Within DFT (PBEsol), W$_{2}$MoSi$_{6}$ (C222) ([001] axis strained uniaxially by -1%) is found to have an energy relative to the unstrained cell of 1.585 meV/atom and a uniaxial stress, positive in tension of -3.788 GPa. Within SevenNet-l3i5 (machine-learned potential), a 2D sheet of vanadium oxymonochloride (in-plane ε$_{xx}$ = ε$_{yy}$ = +1.2%) is found to have an energy relative to the unstrained cell of 2.424 meV/atom and a mean in-plane stress, positive in tension of 1.476 N/m. Within rigid-ion Morse (force field), Sr2TiSnO6 (P4/mmm) (+2.25% shear strain between [001] and [100]) is found to have an energy relative to the unstrained cell of 2.097 meV/atom and a shear stress of 2.337 GPa. TaSbO5 (Pm) (-1.6% biaxial strain in the (100) plane) was studied in SevenNet-0 (machine-learned potential) (remark: doubtful), where its energy relative to the unstrained cell equals 6.300 meV/atom and its mean in-plane stress, positive in tension equals -4.031 GPa. SnSi$_{2}$Ge$_{3}$ (Imm2) ([010] axis strained uniaxially by -2%) was studied in MACE-MPA-0 (machine-learned potential), where its energy relative to the unstrained cell equals 2.670 meV/atom and its uniaxial stress, positive in tension equals -1.795 GPa. In4PAsSb2 (I-4) (-1.5% biaxial strain in the (001) plane) was studied in PET-OMat-S (machine-learned potential), where its energy relative to the unstrained cell equals 2.812 meV/atom and its mean in-plane stress, positive in tension equals -0.962 GPa. VCoSi (F$\bar{4}$3m) ([001] axis strained uniaxially by +1%) was studied in AM05, where its energy relative to the unstrained cell equals 1.075 meV/atom and its uniaxial stress, positive in tension equals 2.679 GPa. Within optB88-vdW, ZrSSe (P3m1) ([11$\bar{2}$0] axis strained uniaxially by +2.4%) is found to have an energy relative to the unstrained cell of 4.801 meV/atom and a uniaxial stress, positive in tension of 2.604 GPa. Within DFT (PBE), wurtzite aluminum monophosphide (uniaxial [11$\bar{2}$0] strain of +3%, laterally clamped) is found to have an energy relative to the unstrained cell of 8.269 meV/atom and a uniaxial stress, positive in tension of 4.206 GPa. Within MACE-MPA-0 (machine-learned potential), D022 niobium trialuminide (biaxially strained by +0.75% in the (001) plane) is found to have an energy relative to the unstrained cell of 2.064 meV/atom and a mean in-plane stress, positive in tension of 2.800 GPa. Within CHGNet 0.3.0 (machine-learned potential), La$_{2}$Au$_{2}$SnAs (P$\bar{6}$m2) (biaxially strained by -1% in the (0001) plane) is found to have an energy relative to the unstrained cell of 1.505 meV/atom and a mean in-plane stress, positive in tension of -0.938 GPa. Within DFT (PBE), Pb$_{5}$SnS$_{4}$Se$_{2}$ (C2/m) ([010] axis strained uniaxially by -1.5%) is found to have an energy relative to the unstrained cell of 1.218 meV/atom and a uniaxial stress, positive in tension of -0.908 GPa.